Calculations on Cs<sub>2</sub>NpO<sub>4</sub> [I4/mmm] with r2SCAN+U yield a ΔE for O<sub>2</sub> release of 6.19 eV per molecule and a relative mass loss Δm/m<sub>0</sub> for the first O<sub>2</sub> release step of 1.4 %.

With r2SCAN+U, we obtain for Ca<sub>4</sub>Ti<sub>4</sub>O<sub>11</sub> [P1] (remark: the crystal is unstable) a ΔE for O<sub>2</sub> release of 7.23 eV per molecule.